Simulation summary

- ruthenium (0001) (clean starting surface, added chlorine coverage 4.0 nm⁻²), recoil ejection of Cl from the surface, kick along the outward normal to the Cl atom, which has 3 Cl-Ru bonds to the surface and is outermost, 0.76 nm² cell at 0 K: RPBE on r2SCAN geometries (remark: the same calculation in r2SCAN missed its lab check on differences between elements' cohesive energies) energy cost of removing a neutral chlorine atom with all atomic positions fixed 3.39 eV
- neutral In atom interacting with a neutral La atom in vacuum, lowest electronic state found: scalar-relativistic r2SCAN energy of the second-lowest electron configuration found relative to the lowest at r = 2 Å 0.39 eV, energy of the second-lowest electron configuration found relative to the lowest at r = 2.2 Å 0.17 eV, energy of the second-lowest electron configuration found relative to the lowest at r = 2.4 Å 0.09 eV, energy of the second-lowest electron configuration found relative to the lowest at r = 2.6 Å 0.16 eV, energy of the second-lowest electron configuration found relative to the lowest at r = 2.8 Å 0.18 eV
- gaseous IrO(OH), name: hydroxooxoiridium: binary-encounter-Bethe (BEB) theory on Hartree-Fock orbitals with an ωB97M-V threshold (remark: not checked against measurements; Hartree-Fock's electronic state may differ from DFT's) ⟨σ_ion v⟩ for Maxwellian electrons at kT_e = 2 eV 1.6e-16 m³/s, ⟨σ_ion v⟩ for Maxwellian electrons at kT_e = 3 eV 1.3e-15 m³/s, ⟨σ_ion v⟩ for Maxwellian electrons at kT_e = 5 eV 9e-15 m³/s, ⟨σ_ion v⟩ for Maxwellian electrons at kT_e = 10 eV 4.9e-14 m³/s
- amorphous oxide with a metal composition of In:Ga:Zn = 3:1:1, Ga atom (bonded to 4 O; 3.25 Å from the defect) at interstitial H (charge -1; as a hydroxyl; nearest metals Zn at 2.3 Å, Zn at 2.5 Å, In at 2.5 Å, In at 2.8 Å and Ga at 3.0 Å): LAK on r2SCAN geometries (remark: such values missed their lab check; a learned potential made the glass; metals trap two of the electrons, and in HSE06 such forms are almost never as stable as charge +1; includes a lasting rearrangement of the glass) gallium-71 quadrupolar coupling C_Q 17.6 MHz
- amorphous oxide of In and Ga in the atomic ratio 1:1, O atom (bonded to 2 In and 1 Ga; 3.46 Å from the defect) at an O vacancy holding one H (charge -1; as H on metal; the missing O was bonded to 3 In and 1 Ga; nearest metals Ga at 1.7 Å, In at 1.8 Å, In at 2.5 Å, Ga at 3.6 Å and Ga at 3.7 Å): LAK on r2SCAN geometries (remark: such values missed their lab check; a learned potential made the glass; metals trap two of the electrons, and in HSE06 such forms are almost never as stable as charge +1) nuclear quadrupole coupling constant C_Q of ¹⁷O 4.98 MHz
- monoclinic HfO2, interstitial Fe, charge +1, spin 3/2, about Ci symmetry, nucleus: Hf with 7 O at 2.04 to 2.24 Å, 3.8 Å from the atom with the most spin, mean of 2 alike: r2SCAN on HSE06 geometries (remark: hardly checked against measurements for such a metal; the isotropic part lacks core polarization) Hf-177 isotropic HFCC 1.82 MHz, ¹⁷⁷Hf anisotropic hyperfine parameter b (A∥ = a + 2b) 0.21 MHz
- decomposition of adsorbed Al(N(CH3)2)Br2 to adsorbed AlBr2 and N(CH3)2 fragments on the Al-terminated (110) surface of γ-TiAl: r2SCAN+rVV10//rev-vdW-DF2 (remark: the same calculation in rev-vdW-DF2 missed its lab check; the slab's lower magnetic state isn't used) barrier height from the adsorbed reactant to the transition state 0.95 eV, E_a,app (from the gas-phase reactant) -1.73 eV
- anatase TiO2 [I41/amd], Cr on Ti's site, in its lowest form at each charge: DFT-HSE06 (remark: not checked against measurements) acceptor level (0/1−) above E_v 1.85 eV, rate of change with pressure of E_T − E_V for the (0/-1) level 11 meV/GPa, linear pressure coefficient of E_CBM − ε(0/-1) -13 meV/GPa
- the aqueous cleavage of the Si-O bond of Si(OH)3-OSiH3 (a cluster model of SiO2) by two HF, 3 further explicit waters, etchant at 1 mol/L, its parts already together, associative path: LC-ωPBE-D3(BJ)/SMD//B3LYP-D4 (remark: this method missed its lab check) free energy of the pre-reaction complex with respect to the isolated reactants at 25 °C 23.2 kJ mol⁻¹, Gibbs free energy of the first transition state (Si-F bond formation and H transfer) relative to the separated reactants at 25 °C 62.2 kJ mol⁻¹, relative Gibbs energy of intermediate 1 (adduct, 25 °C, separated reactants = 0) 43.5 kJ mol⁻¹, relative Gibbs energy of TS2 (3 H transfers, 25 °C, separated reactants = 0) 47.4 kJ mol⁻¹, Gibbs free energy of the second intermediate (adduct) relative to the separated reactants at 25 °C 44.6 kJ mol⁻¹, Gibbs free energy change from the separated reactants to the product complex at 25 °C 15.5 kJ mol⁻¹
- electron-induced heterolytic cleavage LaCl2I → LaClI⁺ + Cl⁻ in the gas phase: CCSD(T)//ωB97X-D3(BJ) (remark: not checked against measurements) reaction threshold energy from thermochemistry at 0 K 7.71 eV
- bare Mo(110), reaction [CH3S]* + MoCl5 → Cl* + [CH3S]MoCl4 at a full inhibitor layer of methanethiol (bound by MeSH → CH3S* + ½ H2; 7.8 per nm²), 1.54 nm² cell: rev-vdW-DF2//r2SCAN+rVV10 (remark: not checked against measurements; from a constrained structure, not a true saddle) E_TS relative to the separated reactants -0.13 eV
- a free-standing (110) film of 6 cation layers cut from tetragonal (P42/nmc) ZrO2, indexed on a 3.6 × 3.6 × 5.2 Å cell, at +1.5% biaxial strain, bare, held to its symmetry: r2SCAN on r2SCAN+rVV10 geometries (remark: not checked against measurements) energy of the equally strained parent crystal relative to the unstrained bulk monoclinic (P21/c) phase 90.9 meV per cation
- V_O near the a-HfO2/a-InGa3Zn2O8 interface, 2.6 Å into the amorphous InGa3Zn2O8 from interface 2, at a site bonded to 1 Ga + 1 In + 1 Zn: DFT-HSE06 (remark: one site in one model; one charge is only metastable; the glass itself may hold the carrier; not converged with the cell's size; a lower structure may be missing; this method missed its lab check) (+2/0) charge transition level above the VBM of amorphous HfO2 2.84 eV, E_c − E(+2/0), amorphous HfO2 2.71 eV
- zinc blende Si0.5Ge0.5, complex of a Si monovacancy and interstitial H, an ordered alloy, in its lowest form at each charge: DFT-HSE06 (remark: it may have changed its form; a charge isn't stable at this strain; not checked against measurements) change in defect formation energy at -2% biaxial strain in the (001) plane, most favorable orientation, charge state +1, Fermi level at the VBM -211 meV
- gas-phase reaction AgEt → Ag + Et: a collision-limit estimate on PBE0-D3(BJ) (remark: not checked against measurements) log₁₀ of the upper-bound high-pressure-limit rate coefficient in s⁻¹ at 200 °C 0.3, log₁₀ of the upper-bound high-pressure-limit rate coefficient in s⁻¹ at 300 °C 3.1, log₁₀ of the upper-bound high-pressure-limit rate coefficient in s⁻¹ at 400 °C 5.1
- removal of one hydrogen atom from an isolated SnH2(CF3) molecule to leave SnH(CF3): CCSD(T)//ωB97X-D3(BJ) (remark: not checked against measurements) ΔE_diss(0 K) 1.86 eV